rhombohedral CdInPS (#160), neutral vacant indium site (Va_In), In-rich growth conditions
functional: r2SCAN+rVV10
defect formation energy: 4.8 eV